When the reaction Si(OH)₃-OAl(OH)₂(H₂O) + HF₂⁻ (aqueous Si–O cleavage, Al silicate cluster model) (microsolvated by 3 extra waters, 1 mol/L etchant, associative route) is calculated with LC-ωPBE-D3(BJ)/SMD//B3LYP-D4 (remark: this method missed its lab check; includes the metal's uptake of water; the metal may hold too few waters; forms with a further bridge, which can be much lower, were left out), the free energy of the pre-reaction complex with respect to the isolated reactants at 25 °C is -13.8 kJ/mol, the relative Gibbs energy of TS1 (Si-F bond forming and H transfer, 25 °C, separated reactants taken as zero) is 39.5 kJ/mol, the G_rel of the 1st intermediate (adduct, T = 25 °C, referenced to separated reactants) is 28.9 kJ/mol, the free energy at 25 °C of the second activated complex (3 hydrogen transfers) relative to the sum of the individual reactant free energies is 36.2 kJ/mol, the ΔG(IM2) relative to isolated reactants (adduct, T = 25 °C) is 8.7 kJ/mol and the G_rel of the 3rd TS (Si-O bond-breaking step, T = 25 °C, zero at isolated reactants) is 23.2 kJ/mol. When the aqueous cleavage of the Al-N bond of Al(OH)2(H2O)-NHAl(OH)2(H2O) (a cluster model of AlN) by H2PO4⁻ (3 further explicit waters, etchant at 1 mol/L, a path on which the metal first binds the new group) is calculated with ωB97M-V/C-PCM//B3LYP-D4 (remark: this method missed its lab check; includes the metal's uptake of water; the metal may hold too few waters; forms with a further bridge, which can be much lower, were left out), the free energy of the pre-reaction complex with respect to the isolated reactants at 25 °C is -23.7 kJ/mol, the Gibbs free energy of the first transition state (Al-O bond formation) relative to the separated reactants at 25 °C is -0.2 kJ/mol, the ΔG(INT) relative to isolated reactants (bond unbroken, new metal-bound group other than H₂O, T = 25 °C) is -51.8 kJ/mol, the Gibbs energy at 25 °C of the second transition state, where the aluminum–nitrogen bond breaks, referenced to infinitely separated reactants is -18.7 kJ/mol and the relative free energy of the product complex (PC) at 25 °C, with the sum of the isolated reactants set to zero is -85.3 kJ/mol.